When trigonal F6 Ir1 Na1 Tl1 (P-31c) is calculated with r2SCAN, the average Bader volume per Na atom is 8.4 Å^3, the average Bader volume per Tl atom is 32.2 Å^3, the average Bader volume per Ir atom is 12.4 Å^3 and the average Bader volume per F atom is 16.6 Å^3. We ran r2SCAN+rVV10 on orthorhombic Ba1 Np1 Se3 (Pnma) and found that its average Bader volume per Ba atom is 27.0 Å^3, its average Bader volume per Np atom is 20.4 Å^3 and its average Bader volume per Se atom is 33.7 Å^3. We ran r2SCAN+U on monoclinic Co1 Fe1 O6 Y2 (C2/m) and found that its average Bader volume per Y atom is 12.4 Å^3, its average Bader volume per Co atom is 7.1 Å^3, its average Bader volume per Fe atom is 7.1 Å^3 and its average Bader volume per O atom is 11.5 Å^3. When rhombohedral Li4 Pa1 S8 Sc3 (R-3m) is calculated with r2SCAN, the average Bader volume per Li atom is 3.8 Å^3, the average Bader volume per Sc atom is 10.4 Å^3, the average Bader volume per Pa atom is 19.5 Å^3 and the average Bader volume per S atom is 29.2 Å^3. We ran r2SCAN+rVV10 on tetragonal Ba3 Sr1 Zn2 (P4mm) and found that its average Bader volume per Ba atom is 41.1 Å^3, its average Bader volume per Sr atom is 34.7 Å^3 and its average Bader volume per Zn atom is 44.3 Å^3. When orthorhombic La1 Sb1 Y2 (Cmcm) is calculated with r2SCAN+rVV10, the average Bader volume per La atom is 31.8 Å^3, the average Bader volume per Y atom is 26.3 Å^3 and the average Bader volume per Sb atom is 42.0 Å^3. We ran r2SCAN+rVV10 on trigonal Br1 Ce1 Ga1 (P-3m1) and found that its average Bader volume per Ce atom is 22.7 Å^3, its average Bader volume per Ga atom is 23.5 Å^3 and its average Bader volume per Br atom is 38.7 Å^3.